Calculated properties

1. monoclinic Li2AcAlTe2SeS (Cm, #8): DFT (PBEsol) E$_{f}$ -1.24 eV per atom
2. HfZrTiN3 (C2): r2SCAN meta-GGA cell volume per atom 11.1 Å³/atom
3. VCr2 (I4/mmm): PET-OMAD-S (machine-learned potential) C$_{44}$ 50.90 GPa, Poisson's ratio (Hill) 0.359, polycrystalline longitudinal elastic wave velocity v$_{l}$ 6.548 km s⁻¹, v$_{t}$ (polycrystal) 3.067 km s⁻¹, Debye temperature Θ$_{D}$ from the average sound velocity 453.8 K
4. KBa2SbO5 (Immm): r²SCAN+rVV10 E$_{f}$ -2.38 eV per atom
5. HgPt3Al8 (Pm-3m): OFR2 (remark: doubtful) mean density of states in a window of roughly ±0.4 eV centred on E$_{F}$ 0.401 states/eV per atom
6. SbS$_{2}$ (C2/m, no. 12): MS1 calculated VBM–CBM gap 1.49 eV
7. CdBi2Te2Se2 (C2), on the lattice of CdIn2Te2Se2: WC calculated VBM–CBM gap 0.36 eV
8. RuPt$_{2}$Zn (P4/mmm, no. 123): DFT (PBEsol) E$_{f}$ -0.07 eV per atom
9. CsNa$_{2}$LaBr$_{6}$ (R3, no. 146): HSE06 hybrid DFT calculated direct band gap 5.622 eV
10. ordered HgS$_{0.75}$Te$_{0.25}$ (P-4m2, no. 115), using the Cd$_{4}$S$_{3}$Te cell parameters: HSE06 hybrid DFT calculated VBM–CBM gap 0.00 eV
11. Ru4NiPdAl4 (Amm2), -0.5% uniaxial strain along [001]: DFT (PBEsol) softest optical mode frequency at q = 0 (negative if unstable) -47.82 cm⁻¹
12. Pb$_{2}$Cd$_{2}$S$_{3}$Te (Cm, no. 8), uniaxial strain ∥ [010]: +1.6%, transverse dimensions constant: r2SCAN meta-GGA (remark: doubtful: this method may have relaxed the cell to another structure than the given one) softest optical mode frequency at q = 0 (negative if unstable) 20.38 cm⁻¹
13. MgCd$_{5}$S$_{6}$ (P3m1, no. 156): DFT (PBEsol) softest optical mode frequency at q = 0 (negative if unstable) 26.46 cm⁻¹, κ$_{l}$,avg (300 K) 9.527 W/(m K), basal-plane (⊥ c) lattice thermal conductivity at T = 300 K 10.78 W/(m K), orientation-averaged phonon thermal conductivity at 300 K for isotopically pure material 9.915 W/(m K)
14. HfZr$_{2}$Au$_{3}$Ag$_{3}$Zn$_{3}$ (Imm2, no. 44): r²SCAN+D3(BJ)-ATM (remark: doubtful: it includes the strain energy of another functional's geometry) mixing energy relative to HfAuAgZn and ZrAuAgZn in the F-43m structure -0.454 meV atom⁻¹
15. RhPt$_{2}$Al$_{4}$ (R-3m, no. 166): SevenNet-l3i5 (machine-learned potential) C$_{44}$ 34.60 GPa, Poisson's ratio (Hill) 0.389, polycrystalline longitudinal elastic wave velocity v$_{l}$ 4.833 km s⁻¹, v$_{t}$ (polycrystal) 2.057 km s⁻¹, Debye temperature Θ$_{D}$ from the average sound velocity 277.6 K
16. Be$_{2}$Au (Fd-3m, no. 227), using the Be$_{2}$Cu cell parameters: HISS+SOC calculated VBM–CBM gap 0.00 eV